According to DFT (r2SCAN), the sodium lithium uranium sulfide NaLiU$_2$S$_5$ (I4/m, no. 87) has an average electron effective mass of 10.00 m0.